First-principles data

Ti<sub>6</sub>P<sub>2</sub>N (C2/m) | r²SCAN | reflectance (λ = 450 nm) 51 % | reflectance (λ = 550 nm) 54 % | reflectance (λ = 633 nm) 54 % | reflectance (λ = 650 nm) 54 %
Zr<sub>2</sub>Cu<sub>4</sub>Zn<sub>5</sub> (Fmmm) | r²SCAN | unscreened plasma energy of the conduction electrons 3.10 eV | smallest principal Drude plasma energy ħω_p 2.30 eV | energy of the lowest-lying plasmon 13.22 eV | −ε<sub>1</sub>/ε<sub>2</sub> at 633 nm 0.31 | solar energy absorption of an opaque layer 38 % | visible light transmission (VLT) through a 10 nm film 22 %
Yb<sub>2</sub>InGe<sub>2</sub> (P4/mbm) | r²SCAN | ε<sub>2</sub>^inter(0.5 eV) 38 | ε<sub>2</sub>^inter(0.75 eV) 56 | ε<sub>2</sub>^inter(1 eV) 31 | ε<sub>2</sub>^inter(1.25 eV) 20 | ε<sub>2</sub>^inter(1.5 eV) 23 | ε<sub>2</sub>^inter(2 eV) 17
(H<sub>3</sub>O)NO<sub>3</sub> (Pna2<sub>1</sub>) | r²SCAN+rVV10 | G-modulus 9.9 GPa | Young's modulus E 25.0 GPa | Poisson's ratio (μ) 0.26 | ρ<sub>calc</sub> 1.94 g cm⁻³ | bulk modulus B 16.9 GPa | Ranganathan–Ostoja-Starzewski anisotropy index 2.9; vs observed: density = 1.764 g/cm³ (solid, 194 K)